Computed values

Hf4VC5(001) surface in #139, slab thickness = 11.2 Å by rev-vdW-DF2 (remark: doubtful: it includes the strain energy of another functional's geometry) -> surface energy σ 2.2 J/m^2
InGaP2 in R-3m, neutral In vacancy, 32-atom cell, from the pure elements by r2SCAN meta-GGA -> formation energy 2.6 eV
Hf4FeGa in P4/mcc by GGA-PBEsol -> softest optical mode frequency at q = 0 (negative if unstable) 68.42 cm-1
Fe2Pd8Ag in #12 by GGA-PBEsol -> N(E) within ~0.4 eV of E_F 0.864 states/eV per atom, spin polarisation in the vicinity of the Fermi level -36.30 %, modulus of rigidity (Hill average) 65.38 GPa, aggregate Young's modulus Y (VRH) 175.6 GPa, maximum site-projected spin moment 3.259 Bohr magnetons, ν (Hill average) 0.343
1T-PtSe2 in P-3m1, Re substituting for Pt, 1 in 9 by PBEsol+SOC -> N(E) within ~0.4 eV of E_F 0.335 states/eV per atom, total magnetic moment per cell 1.849 Bohr magnetons, maximum site-projected spin moment 1.242 Bohr magnetons, maximum absolute local orbital moment 0.116 Bohr magnetons
CaPbTi2O6 in #38, neutral Ti_Ca, supercell size: 40 atoms by OFR2 (remark: doubtful: the moment doesn't fit the electron count, so bands are partly filled on this k-mesh) -> total magnetic moment per cell 1.333 Bohr magnetons, maximum site-projected spin moment 0.929 Bohr magnetons
Ge2HfTiO6 in R3m by MACE-MPA-0 (machine-learned potential) (remark: without LO-TO splitting) -> highest phonon wavenumber at q = 0 (without LO–TO splitting) 725 cm-1
Li2O(001) surface in #136, slab thickness = 9.2 Å by r2SCAN meta-GGA -> ionization energy 5.0 eV
Ba3Sr2Ca in #65 by GGA-PBEsol -> N(E) within ~0.4 eV of E_F 1.405 states/eV per atom
Sr2TaNO3 in #63 by HSE06 hybrid DFT -> theoretical maximum bandgap in the neighbourhood of the Fermi energy 2.011 eV, theoretical gap between the highest occupied and lowest unoccupied levels 2.011 eV
Pt2Ni3Sn4 in #156, neutral Sn_Pt (8-fold site), 36-atom simulation cell, with respect to the elemental phases by MS-B86bl (remark: doubtful: it includes the strain energy of another functional's geometry) -> formation energy 1.7 eV
PtAu7 in #225, neutral V_Au (next to 12 Au), supercell size: 32 atoms, chemical potential limit: Pt-rich by PET-OMat-S (machine-learned potential) -> formation energy 0.3 eV
Mg2CdHgTe2Se2 in #1 by GGA-PBEsol -> atomic volume 30 A^3/atom
SrCaO2 in #123, N_O (next to 2 Ca and 4 Sr), substituted fraction x = 1/16 by r2SCAN meta-GGA (remark: doubtful) -> maximum site-projected spin moment 0.816 Bohr magnetons
GaAlPSb in #8 by HSE06 hybrid DFT -> a 15.18 Å, lattice parameter b 4.094 Å, lattice constant c 7.099 Å, volumetric mass density 4.231 g cm⁻³, ⟨d_NN⟩ 2.454 Å, interaxial angle β in the conventional cell 117.5 degrees
SrAuP(11-20) surface in #194, slab thickness = 4.3 Å by LAK (remark: doubtful: it includes the strain energy of another functional's geometry) -> surface energy σ 0.7 J/m^2
La11ZrZn12Sn12 in #162 by r2SCAN meta-GGA -> N(E) within ~0.4 eV of E_F 0.312 states/eV per atom
Ru2Rh2Co3(11-20) surface in #160, slab thickness = 3.9 Å by r2SCAN meta-GGA (remark: doubtful) -> net magnetization 1.1 μB per atom
Sn6Te3SeS4 in #1 by GGA-PBEsol -> N(E) within ~0.4 eV of E_F 0.369 states/eV per atom, E_mix (ref. Sn3Te2S2 and Sn3Se2S2, both C2/m) 3.707 meV atom⁻¹
Ga4As3Bi in #215, Sb_Bi, substituted fraction x = 1/4 by r2SCAN meta-GGA -> a 5.825 Å, ⟨d_NN⟩ (dopant site, 4-fold coordination) 2.587 Å, relative change in volume per atom -0.788 %
Sc2ZrNiAu2Al3, slab model of the (010) surface, ~12 Å slab cut parallel to {10-10} of the hexagonal parent structure, with Hg occupying the outermost Au sites by HSE06 hybrid DFT -> E_vac − E_F 3.8 eV
Ca2MgAg3Al4 in #115, neutral V_Ag (5-fold site), 30-atom simulation cell, with respect to the elemental phases by r2SCAN meta-GGA (remark: doubtful: it includes the strain energy of another functional's geometry) -> formation energy 1.3 eV
pilsenite (Bi4Te3) in R-3m, Ti substituting for Bi (3-fold site), 1 in 16 by r2SCAN meta-GGA (remark: doubtful) -> ΔE_sub 1.3 eV
KAlSeS in #5 by r2SCAN meta-GGA -> median optical transition energy 7.285 eV, E_mix (ref. KAlS2 and KAlSe2, both C2/c) 3.903 meV atom⁻¹
YNiAu(001) surface in #14, slab thickness = 6.8 Å by GGA-PBEsol -> surface energy σ 1.6 J/m^2
Al2GeSe(110) surface in #122, slab thickness = 10.1 Å by PET-OMAD-S+D3(BJ) (machine-learned potential) -> surface energy σ 0.9 J/m^2
CaNb6Sn6 in #191, Al_Sn (site 2 of 3), substituted fraction x = 1/18 by MACE-MPA-0 (machine-learned potential) -> ΔE_sub 0.5 eV
Ta2TiC3 in P-3m1, neutral Ti-on-Ta antisite (site 1 of 2), 48-atom cell, from the pure elements by PET-OMAD-S (machine-learned potential) -> formation energy -0.9 eV
RuCuZn2 in #166 by GGA-PBEsol -> bulk modulus B 169 GPa
Pd5Au2Zn2 in C2/m, (100) surface, 11.2 Å film by optB86b-vdW (remark: doubtful: it includes the strain energy of another functional's geometry) -> surface energy σ 1.7 J/m^2
La6RuIr2Rh in R3, neutral Ir vacancy (next to 6 La and 1 Rh), 30-atom cell, from the pure elements by r2SCAN+D3(BJ)-ATM -> formation energy 1.4 eV
CdSnS2(10-10) surface in #186, slab thickness = 14.1 Å by HSE06 hybrid DFT (remark: doubtful: the cells may differ in a second way, such as a distortion that only some of them made, so their differences needn't come from the stated change) -> ionization energy 5.3 eV